DFT results

| compound | symmetry | case | method | direction-averaged lattice thermal conductivity κ_lat at 600 K from the HSE06 phonon BTE [W/m-K] | lowest directional lattice thermal conductivity at 600 K from the Boltzmann transport equation with HSE06 [W/m-K] | highest-to-lowest directional ratio of lattice thermal conductivity κl at 600 K obtained by solving the BTE with HSE06 | phonon ⟨Γ/ω⟩ at 600 K (HSE06, BTE) [%] | relative coherence contribution to the lattice thermal conductivity at 600 K (BTE, HSE06) [%] |
|---|---|---|---|---|---|---|---|---|
| Mg2Si5N8 | Cc | temperature: 600 | Boltzmann equation in the hybrid HSE06 | 5.37 | 4.29 | 1.55 | 2.49 | 23.76 |
| IrSb2 | P21/c | temperature: 600 | Boltzmann equation in the hybrid HSE06 | 10.50 | 9.16 | 1.24 | 0.50 | 1.07 |
| CaY2O4 | Fd-3m | temperature: 600 | Boltzmann equation in the hybrid HSE06 | 7.49 | 7.49 | 1.00 | 3.21 | 6.95 |